compound, symmetry, case, functional, remark, result
Ga3Al2P5, R3m, "(11-20) surface, 5.8 Å film", r2SCAN+D3(BJ), doubtful: it includes the strain energy of another functional's geometry, surface formation energy 1.17 J m⁻²
cubic SnOS, P213, "Ta_Sn center, 1 in 8", DFT (PBE), doubtful: it includes the strain energy of another functional's geometry, ΔE_sub -3.71 eV
TiRuAgAl, F-43m, "(110) surface, 6.6 Å film", DFT (PBEsol), -, theoretical band gap Eg 0.00 eV
tetragonal SrBaSi4, I-4m2, -, DFT (PBE), -, D(E) averaged from about 0.4 eV below to about 0.4 eV above EF 0.306 states/eV per atom
rhombohedral NbZr3C4, R-3m, "S_C center (next to 6 Zr), 1 in 16", WC, -, D(E) averaged from about 0.4 eV below to about 0.4 eV above EF 0.250 states/eV per atom
cubic BiNa3, Fm-3m, "(110) surface plane, 10.8 Å film", r2SCAN meta-GGA, -, electron affinity (EA) 3.10 eV
tetragonal LaB5P, P4mm, "(110) surface plane, 11.9 Å film", DFT (PBE), "doubtful: the cells may differ in a second way, such as a distortion that only some of them made, so their differences needn't come from the stated change", D(E) averaged from about 0.2 eV below to about 0.2 eV above EF 0.123 states/eV per atom
monoclinic BiSbS3, Cm, "ultrathin sheet, 2 layers", PBE+D3(BJ), -, cleavage energy 0.36 J m⁻²